1. trititanium pentoxide (space group C2/m): r²SCAN incompressibility 181 GPa
2. CaLaMgTaO6 (space group P21): HSE computed VBM–CBM gap 6.0 eV